Simulation summary

* AgICl2 (space group No. 12): r2SCAN+rVV10 electron effective mass 0.55 m_0